Simulation summary

Ti7GaN2 (Fm-3m), H-on-N substitution (H_{N}), on 1 of 8 sublattice sites / r²SCAN+D3(BJ)-ATM / substitution energy E_sub: 3.66 eV
(110) Cu2SiS3 surface (Cmc2_1), 16.3 Å thin film / DFT-PBEsol / surface energy σ: 0.45 J/m^2
K2CdPbO4 (P2/m), neutral Pb vacancy defect (Vac_{Pb}), 32-atom supercell, referenced to the pure elements / MS0 (remark: doubtful: it includes the strain energy of another functional's geometry) / defect formation energy: 7.19 eV
Hf4IrRh3As4 (P-43m) / DFT (r2SCAN) / polycrystalline shear wave velocity: 2.361 km s⁻¹ / Debye characteristic temperature from elastic data: 298.4 K